Computed values

In4 Ni1 Sr1 (010) in Cmcm, orthorhombic, no spin
functional: r2SCAN meta-GGA
specific surface energy: 0.78 J m-2

Ba2 Ca1 O6 U1 in P2_1/c, monoclinic
functional: HSE06 hybrid DFT
calculated bandgap: 4.13 eV

Gd1 Pd1 in Cmcm, orthorhombic
functional: r2SCAN meta-GGA
crystallographic density Dx: 9.58 g/cm3
formation energy with respect to competing phases: -62 meV per atom
atomisation energy per atom: 4.91 eV per atom

ZrCuSiAs-type LaZnAsO in P4/nmm, tetragonal, temperature: 300, bands: hse06, carriers: electrons, doping: 19
functional: AMSET (r2SCAN's bands fitted to HSE06's, without spin-orbit coupling)
electron mobility at room temperature (AMSET): 127 cm²/(V s)
second-best-axis μn at room temperature computed with AMSET: 174 cm²/(V s)
fraction of electron scattering due to polar phonons in the pure crystal at room temperature: 97 %
Fröhlich scattering rate for electrons in the pristine material at room temperature: 53.9 per ps
electron mobility at n = 10¹⁹ cm⁻³ and 300 K (AMSET): 168 cm²/(V s)
σ (AMSET, ne = 10¹⁹ cm⁻³, T = 300 K): 270 S/cm

Ca1 Cu1 Rh1 in Imma, orthorhombic
functional: r2SCAN meta-GGA
incompressibility: 106 GPa

RaCaCrF7 in P21/c
functional: r2SCAN+U
average volume per atom: 14.7 Å^3/atom

N3 Sc2 Zr1 in Immm, orthorhombic, wavelength: 633, thickness: 10
functional: PBEsol, for the best-conducting or the mean polarisation
ħω_p of the lowest plasmon (most conductive polarisation or polarisation average): 1.89 eV

Nb5 S2 in I4/mmm, tetragonal
functional: r2SCAN, for the best-conducting or the mean polarisation
remark: above a zero of ε1 at 3.52 eV that is too damped to count
ħω_p of the lowest plasmon (most conductive polarisation or polarisation average): 22.06 eV